{"formula": "the first transition state in the aqueous oxidation of the Al-As bond of AlCl2(H2O)-AsH2 (a cluster model of AlAs) by H2O2", "case": "3 further explicit waters, etchant at 1 mol/L, multistep oxidation; at this point: H transfer", "xc": "ωB97M-V/SMD//B3LYP-D4", "Wiberg index of the scissile Al–As bond to the leaving group": 0.73, "central Al atomic charge (IAO) [e]": 1.04, "intrinsic atomic orbital (IAO) charge of the departing arsenic [e]": -0.01}